Simulation summary

Mn diffusion along the Σ27 (115)[1-10] symmetric tilt grain boundary in fcc Cu by GGA-PBEsol (remark: the same calculation in r2SCAN missed its lab check; may depend on the cell's width) -> activation energy for migration of the Mn interstitial or interstitialcy along [55-2] 1.02 eV